{"compound": "Mg2ScUO6", "space_group": "R3", "method": "r2SCAN+U shifted to the HSE06 gap", "direct absorption edge (α = 1 μm⁻¹) [eV]": 4.08, "computed absorption threshold measured from the band-gap energy [eV]": 0.06, "direct absorption edge (α = 10 μm⁻¹) [eV]": 5.60, "optical absorption coefficient for vertical transitions at a wavelength of 589 nm [per μm]": 0.00, "ideal solar cell efficiency η (thickness L = 0.5 μm, direct absorption) [%]": 0.0}